Compound	Symmetry	Method	Result
trigonal RbRhTe2	P-3m1, No. 164	HSE	calculated electronic band gap 1.0 eV
Te2SeO7	Pmn21	r²SCAN	net magnetization 0.0 Bohr magnetons per atom
monoclinic dinickel trioxide (Ni2O3)	P2_1/m, No. 11	r²SCAN+U	B0 125 GPa
cubic AsCl6Rb	F-43m, No. 216	r²SCAN+rVV10	B0 12 GPa